First-principles data

zinc-blende GaAs (F-43m), Ga on As's site next to a vacancy of As, charge +2, spin 1/2, about Cs symmetry, nucleus: Ga with 4 As at 2.45 to 2.47 Å, 6.15 Å from the atom with the most spin, mean of 2 alike / DD-PBE0 on HSE06 geometries (remark: probably depends on the cell's size) / net spin on the atom (in its Voronoi cell): 0.018 electrons
m-hafnium dioxide, Pd-on-Hf substitution, charge +1, spin 1/2, about C1 symmetry, nucleus: Pd with 6 O at 1.94 to 2.11 Å, part of the defect, 2.01 Å from the atom with the most spin / r2SCAN on HSE06 geometries / net spin on the atom (in its Voronoi cell): 0.098 electrons
cubic yttrium(III) oxide (Ia3̄), defect pair of a Hf-on-Y substitution and a Hf-on-Y substitution, charge -1, spin 1/2, on the Y site with 6 O at a mean 2.28 Å and the Y site with 6 O at a mean 2.28 Å, about C1 symmetry, nucleus: Y with 6 O at 2.25 to 2.36 Å, 3.77 Å from the atom with the most spin / r2SCAN on HSE06 geometries / net spin on the atom (in its Voronoi cell): 0.150 electrons
wurtzite AlN (P63mc), S on N's site next to Sc on Al's site, charge 0, spin 1/2, about Cs symmetry, nucleus: Sc with 4 N at 2.05 to 2.46 Å and 1 S at 2.39 Å, part of the defect and with the most spin / DD-PBE0 on HSE06 geometries / net spin on the atom (in its Voronoi cell): 0.533 electrons